DFT results

Calculations on the (111) surface of Fe5B2 (space group C2/c) with r2SCAN yield an E_surf of 2.59 J m⁻². Calculations on a (211) slab of In2GeTe4 (space group I-4, no. 82) with r²SCAN+rVV10 (remark: may be polar) yield an E_surf of 0.30 J m⁻². Calculations on a (11-1) slab of CuIn5Se4S4 (space group C2, no. 5) with r2SCAN (remark: may be polar) yield an E_surf of 0.48 J m⁻². With r2SCAN, we obtain for a (111) slab of La2Pd4Cu3 (space group Cmce, no. 64) an E_surf of 1.30 J m⁻². With r2SCAN, we obtain for a (101) slab of HfZr2N4 (space group Pnma, no. 62) an E_surf of 1.75 J m⁻². Calculations on a (011) slab of CuCrSnS4 (space group Imma, no. 74) with r2SCAN (remark: may be polar) yield an E_surf of 0.56 J m⁻². With r2SCAN, we obtain for a (31-1) slab of Ba2Ir3O8 (space group C2/m, no. 12) an E_surf of 0.92 J m⁻². Calculations on a (001) slab of CaSc2Te4 (space group C2/m, no. 12) with r²SCAN+rVV10 yield an E_surf of 0.45 J m⁻². Calculations on a (201) slab of Nb6RhPd (space group Pm-3, no. 200) with r2SCAN yield an E_surf of 2.59 J m⁻². Calculations on a (10-17) slab of Ta2Nb3Mo2 (space group R-3m, no. 166) with r2SCAN yield an E_surf of 2.60 J m⁻². With r2SCAN, we obtain for the (001) surface of Fe5Pt (space group Cmmm) an E_surf of 2.38 J m⁻². Calculations on a (10-11) slab of CaHf3N4 (space group P6_3/mmc, no. 194) with r2SCAN yield an E_surf of 2.02 J m⁻². With r²SCAN+rVV10, we obtain for a (001) slab of Ag2CdGeTe3S (space group Cm, no. 8) (remark: may be polar) an E_surf of 0.63 J m⁻². With r2SCAN, we obtain for a (001) slab of CsSrSiO3(OH) (space group P2_1, no. 4) an E_surf of 0.35 J m⁻². With r2SCAN, we obtain for the (001) surface of Ti4AgIn (space group P4/mmm) an E_surf of 1.43 J m⁻². Calculations on a (001) slab of Sr3TaSb3O (space group Pnma, no. 62) with r²SCAN+rVV10 yield an E_surf of 0.40 J m⁻².